First-principles data

According to r²SCAN, Mn₂GeS₄ in Pnma (T/K = 600) has a frequency below which heat is carried in 100 nm grains (50%) of 49 cm-1 and a frequency below which heat is carried in 100 nm grains (90%) of 115 cm-1.

According to r2SCAN+rVV10, Ba₃Zn₂P₄ in C2/m (T/K = 300) has a frequency below which heat is carried in 100 nm grains (50%) of 51 cm-1 and a frequency below which heat is carried in 100 nm grains (90%) of 128 cm-1.

According to r2SCAN+rVV10, AgGaTeSe in Cc (T/K = 300) has a frequency below which heat is carried in 100 nm grains (50%) of 36 cm-1 and a frequency below which heat is carried in 100 nm grains (90%) of 91 cm-1.

At the r2SCAN+rVV10 level, BaSrZnP₂ in Cmc2₁ (T/K = 300) shows a frequency below which heat is carried in 100 nm grains (50%) of 51 cm-1 and a frequency below which heat is carried in 100 nm grains (90%) of 149 cm-1.

At the r²SCAN level, In₄GeS₄ in Pa3̄ (T/K = 600) shows a frequency below which heat is carried in 100 nm grains (50%) of 27 cm-1 and a frequency below which heat is carried in 100 nm grains (90%) of 67 cm-1.

At the r2SCAN+U level, alpha-MnO(OH) (T/K = 300) shows a frequency below which heat is carried in 100 nm grains (50%) of 142 cm-1 and a frequency below which heat is carried in 100 nm grains (90%) of 299 cm-1.

At the r²SCAN level, Zr₂RuPtBi₂ in I4̄2d (T/K = 300) shows a frequency below which heat is carried in 100 nm grains (50%) of 57 cm-1 and a frequency below which heat is carried in 100 nm grains (90%) of 109 cm-1.

According to r²SCAN, Tb₂S₃ in Pnma (T/K = 300) has a frequency below which heat is carried in 100 nm grains (50%) of 66 cm-1 and a frequency below which heat is carried in 100 nm grains (90%) of 132 cm-1.

According to r²SCAN, Ti8GeSi7 in P-1 (at 300 K) has a frequency below which heat is carried in 100 nm grains (50%) of 119 cm-1 and a frequency below which heat is carried in 100 nm grains (90%) of 230 cm-1.

According to r²SCAN, Er₃CuGeS₇ in P6₃ (T/K = 600) has a frequency below which heat is carried in 100 nm grains (50%) of 38 cm-1 and a frequency below which heat is carried in 100 nm grains (90%) of 85 cm-1.

According to r2SCAN+rVV10, Cu2HgSiTe2Se2 in Fmm2 (at 300 K) has a frequency below which heat is carried in 100 nm grains (50%) of 46 cm-1 and a frequency below which heat is carried in 100 nm grains (90%) of 99 cm-1.

According to r2SCAN+U, Ba3CoSb2O9 in P-3m1 (at 600 K) has a frequency below which heat is carried in 100 nm grains (50%) of 74 cm-1 and a frequency below which heat is carried in 100 nm grains (90%) of 309 cm-1.

At the r2SCAN+rVV10 level, Au₃TaTe₄ in P4̄3m (T/K = 300) shows a frequency below which heat is carried in 100 nm grains (50%) of 23 cm-1 and a frequency below which heat is carried in 100 nm grains (90%) of 36 cm-1.

According to r2SCAN+U, MnGaMoO6 in P42nm (at 600 K) has a frequency below which heat is carried in 100 nm grains (50%) of 115 cm-1 and a frequency below which heat is carried in 100 nm grains (90%) of 270 cm-1.

At the r2SCAN+rVV10 level, Ag2GaAlTe4 in I-4 (at 300 K) shows a frequency below which heat is carried in 100 nm grains (50%) of 33 cm-1 and a frequency below which heat is carried in 100 nm grains (90%) of 84 cm-1.

According to r2SCAN+U, FeAlTiO₅ in Cmc2₁ (T/K = 300) has a frequency below which heat is carried in 100 nm grains (50%) of 110 cm-1 and a frequency below which heat is carried in 100 nm grains (90%) of 291 cm-1.